Calculated properties

We ran r2SCAN on In3Se2S2 (space group C2/m, #12) and found that its volume is 24 Å³/atom.